First-principles data

Task: estimate the PBEsol on HSE06 geometries result for Y on Al's site next to a vacancy of N in wurtzite AlN in P63mc (charge 0, spin 1/2, about Cs symmetry, nucleus: Al with 4 N at 1.88 to 1.93 Å, 4.78 Å from the atom with the most spin).
Answer: quadrupole coupling eQVzz/h of ²⁷Al 3.93 MHz and net spin on the atom (in its Voronoi cell) 0.007 electrons